We ran r²SCAN with spin-orbit coupling, by independent particles and with the shift to HSE06's gap on Cu₂BeSiTe₄ in No. 121 (gap: HSE06, wavelength: 589, thickness: 500) and found that its polarization anisotropy of the absorption onset with spin-orbit coupling is 0.13 eV, its α at 589 nm with spin–orbit interaction is 10.49 per μm, its maximum theoretical photovoltaic efficiency of a 500 nm thick absorber layer including spin-orbit coupling is 16.7 % and its high-frequency dielectric constant in the independent-particle approximation with spin-orbit coupling is 9.87.